First-principles data

Within transition-state theory on rev-vdW-DF2//r²SCAN+rVV10, MoO2Cl2 adsorbed on a full inhibitor layer of acetylacetone (enol) (bound by Hacac → C5H7O2* + H*; 0.7 per nm²) on amorphous SiO2 with 4.1 OH per nm² (1.45 nm² cell, gas at 10 Pa) (remark: not checked against measurements; one patch of a glass that a learned potential made; the slab has a lower form; with estimated vibrations) is found to have a log10 of the equilibrium fractional coverage by the intact molecule at 400 °C, ignoring reactions of -7.3.
Within transition-state theory on r²SCAN+rVV10, tetrakis(dimethylamido)hafnium adsorbed on a full inhibitor layer of methanesulfonic acid (bound by MeSO3H + NH2* → CH3SO3* + NH3; 3.4 per nm²) on amorphous Si3N4 with 4.3 NH2 and 4.3 NH per nm² (1.16 nm² cell, gas at 10 Pa) (remark: not checked against measurements; one patch of a glass that a learned potential made; the slab has a lower form; with estimated vibrations) is found to have a log10 of the equilibrium fractional coverage by the intact molecule at 250 °C, ignoring reactions of -11.9.
Within transition-state theory on optB88-vdW//r²SCAN+rVV10, isopropoxodimethylaluminium adsorbed on a full inhibitor layer of aniline (bound by aniline → C6H6N* + ½ H2; 2.0 per nm²) on bare W(110) (1.48 nm² cell, gas at 10 Pa) (remark: not checked against measurements; with estimated vibrations) is found to have a log10 of the equilibrium fractional coverage by the intact molecule at 250 °C, ignoring reactions of -1.5.